Calculated properties

When the gas-phase dissociative electron attachment e⁻ + SnH2(CF3) → SnH2⁻ + CF3 is calculated with r²SCAN-D4//ωB97X-D3(BJ) (remark: not checked against measurements), the thermochemical threshold at 0 K is 0.30 eV. We ran ωB97M-V//ωB97X-D3(BJ) on F⁻ formation from gaseous GeF2I2 by electron-induced ion-pair dissociation, leaving GeFI2⁺ (remark: not checked against measurements) and found that its thermochemical threshold at 0 K is 9.70 eV. We ran ωB97M-V//ωB97X-D3(BJ) on the gas-phase dissociative ionization e⁻ + TeH(NEtMe) → Te(NEtMe)⁺ + H + 2 e⁻ (remark: not checked against measurements; a ground state's spin is unsure; spin-contaminated) and found that its thermochemical threshold at 0 K is 9.92 eV. We ran PBE0-D3(BJ)//ωB97X-D3(BJ) on GeFBr⁻ formation by electron attachment to gas-phase GeF2Br with loss of a neutral fluorine atom (remark: not checked against measurements) and found that its thermochemical threshold at 0 K is 1.81 eV. When the gas-phase electron-impact dissociative ionization e + AlBr2I → AlBr2⁺ + I + 2e is calculated with PBE0-D3(BJ)//ωB97X-D3(BJ) (remark: not checked against measurements), the thermochemical threshold at 0 K is 10.99 eV. We ran PBE0-D3(BJ)//ωB97X-D3(BJ) on the gas-phase dissociative electron attachment e⁻ + MoCp2F → MoCp2 + F⁻ (remark: not checked against measurements) and found that its thermochemical threshold at 0 K is 1.13 eV. When the gas-phase dissociative electron attachment e⁻ + GeMe3I → GeMe3 + I⁻ is calculated with ωB97M-V//ωB97X-D3(BJ) (remark: not checked against measurements), the thermochemical threshold at 0 K is 0.19 eV. When the gas-phase dissociative ionization e⁻ + MoO(acac)2 → MoO(acac) + acac⁺ (rearranged) + 2 e⁻ (acac: acetylacetonato) is calculated with r²SCAN-D4//ωB97X-D3(BJ) (remark: not checked against measurements; a ground state's spin is unsure), the thermochemical threshold at 0 K is 12.47 eV. When the gas-phase dissociative electron attachment e⁻ + EtPO3H2 → CH2P(O)(OH)2 + CH3⁻ (parent molecule: ethylphosphonic acid) is calculated with B2GP-PLYP-D3(BJ)//ωB97X-D3(BJ) (remark: not checked against measurements), the thermochemical threshold at 0 K is 3.81 eV. When the gas-phase dissociative ionization e⁻ + ScHEt2 → ScHEt + C2H5⁺ + 2 e⁻ is calculated with B2GP-PLYP-D3(BJ)//ωB97X-D3(BJ) (remark: not checked against measurements), the thermochemical threshold at 0 K is 10.96 eV. We ran PBE0-D3(BJ)//ωB97X-D3(BJ) on the gas-phase ion-pair formation e⁻ + n-C4F9 → n-C3F7⁺ + CF2⁻ + e⁻ (parent molecule: nonafluorobutyl radical) (remark: not checked against measurements) and found that its thermochemical threshold at 0 K is 11.20 eV. When the gas-phase ion-pair formation e⁻ + IrF2Cl2 → IrFCl2⁺ + F⁻ + e⁻ is calculated with r²SCAN-D4//ωB97X-D3(BJ) (remark: not checked against measurements; a ground state's spin is unsure), the thermochemical threshold at 0 K is 10.07 eV. When the gas-phase dissociative electron attachment e⁻ + PtOF2 → PtF2 + O⁻ is calculated with CCSD(T)//ωB97X-D3(BJ) (remark: not checked against measurements), the thermochemical threshold at 0 K is 1.03 eV. When the gas-phase dissociative electron attachment e⁻ + InCl2(Me-amd) → InCl(Me-amd) + Cl⁻ (Me-amd: N,N'-dimethylacetamidinato) is calculated with PBE0-D3(BJ)//ωB97X-D3(BJ) (remark: not checked against measurements), the thermochemical threshold at 0 K is 0.47 eV. We ran B2GP-PLYP-D3(BJ)//ωB97X-D3(BJ) on the gas-phase electron-impact dissociative ionization InH3(NH3) + e⁻ → H⁺ + InH2(NH3) + 2e⁻ (remark: not checked against measurements) and found that its thermochemical threshold at 0 K is 16.67 eV. When the gas-phase dissociative electron attachment e⁻ + TiMeCl → TiMe⁻ + Cl is calculated with PBE0-D3(BJ)//ωB97X-D3(BJ) (remark: not checked against measurements), the thermochemical threshold at 0 K is 4.28 eV. When the TiCl4⁻ + NH3⁺ ion-pair channel of gas-phase TiCl4(NH3) under electron impact is calculated with ωB97M-V//ωB97X-D3(BJ) (remark: not checked against measurements), the thermochemical threshold at 0 K is 7.67 eV. When the gas-phase dissociative ionization e⁻ + BCl2(dmp) → BCl2⁺ + dmp + 2 e⁻ (dmp: 3-dimethylaminopropyl) is calculated with B2GP-PLYP-D3(BJ)//ωB97X-D3(BJ) (remark: not checked against measurements), the thermochemical threshold at 0 K is 12.65 eV. We ran r²SCAN-D4//ωB97X-D3(BJ) on dissociative ionization of gaseous In(O2CH)3 to In(O2CH)2⁺ + O2CH + 2e⁻ by electron impact (remark: not checked against measurements) and found that its thermochemical threshold at 0 K is 11.41 eV. When the gas-phase DEA reaction NHBr2 + e⁻ → NBr2 + H⁻ is calculated with B2GP-PLYP-D3(BJ)//ωB97X-D3(BJ) (remark: not checked against measurements), the thermochemical threshold at 0 K is 2.92 eV. When the gas-phase ion-pair formation e⁻ + Hnacnac → CH3NC(CH3)CHC(CH3)NH⁺ (rearranged) + CH3⁻ + e⁻ (parent molecule: N,N'-dimethyl-2,4-pentanediimine (enamine)) is calculated with PBE0-D3(BJ)//ωB97X-D3(BJ) (remark: not checked against measurements), the thermochemical threshold at 0 K is 7.78 eV. We ran ωB97M-V//ωB97X-D3(BJ) on the gas-phase dissociative electron attachment e⁻ + ZrCl2(OtBu) → ZrCl2 + OtBu⁻ (remark: not checked against measurements) and found that its thermochemical threshold at 0 K is 3.62 eV. When the reaction CH3OO(g) + e⁻ → OCH3⁺(g, rearranged) + O⁻(g) + e⁻ (parent molecule: methylperoxyl radical) is calculated with B2GP-PLYP-D3(BJ)//ωB97X-D3(BJ) (remark: not checked against measurements), the thermochemical threshold at 0 K is 8.25 eV. We ran r²SCAN-D4//ωB97X-D3(BJ) on the gas-phase dissociative electron attachment e⁻ + TeH(OEt) → TeH⁻ + OEt (remark: not checked against measurements; a structure keeps a stray imaginary mode) and found that its thermochemical threshold at 0 K is -0.17 eV. When the gas-phase ion-pair formation e⁻ + MoCl3(NEt2) → MoCl2(NEt2)⁺ (rearranged) + Cl⁻ + e⁻ is calculated with r²SCAN-D4//ωB97X-D3(BJ) (remark: not checked against measurements), the thermochemical threshold at 0 K is 7.37 eV. When the gas-phase dissociative ionization e⁻ + Ir(acac)(CO) → Ir(CO) + acac⁺ (rearranged) + 2 e⁻ (acac: acetylacetonato) is calculated with PBE0-D3(BJ)//ωB97X-D3(BJ) (remark: not checked against measurements), the thermochemical threshold at 0 K is 11.95 eV. When the gas-phase DEA reaction TaF3Cl + e⁻ → TaF3 + Cl⁻ is calculated with B2GP-PLYP-D3(BJ)//ωB97X-D3(BJ) (remark: not checked against measurements), the thermochemical threshold at 0 K is 0.62 eV. We ran PBE0-D3(BJ)//ωB97X-D3(BJ) on F⁻ formation from gaseous CF3CH2OH by electron-induced ion-pair dissociation, leaving CF2CH2OH⁺ (parent molecule: 2,2,2-trifluoroethanol) (remark: not checked against measurements) and found that its thermochemical threshold at 0 K is 9.91 eV. We ran CCSD(T)//ωB97X-D3(BJ) on the gas-phase dissociative ionization e⁻ + nBuSH → nPr + CH2SH⁺ + 2 e⁻ (parent molecule: 1-butanethiol) (remark: not checked against measurements) and found that its thermochemical threshold at 0 K is 11.03 eV. We ran ωB97M-V//ωB97X-D3(BJ) on the gas-phase dissociative ionization e⁻ + Rh(O2CH) → Rh + O2CH⁺ (rearranged) + 2 e⁻ (remark: not checked against measurements; a ground state's spin is unsure; an atom's spin-orbit lowering may be too small) and found that its thermochemical threshold at 0 K is 11.40 eV. When the gas-phase electron-impact dissociative ionization e + GeFCl → GeF⁺ + Cl + 2e is calculated with ωB97M-V//ωB97X-D3(BJ) (remark: not checked against measurements), the thermochemical threshold at 0 K is 11.65 eV. We ran r²SCAN-D4//ωB97X-D3(BJ) on the gas-phase dissociative electron attachment e⁻ + ZrCl2(OtBu) → ZrCl(OtBu) + Cl⁻ (remark: not checked against measurements; a ground state's spin is unsure) and found that its thermochemical threshold at 0 K is 1.84 eV.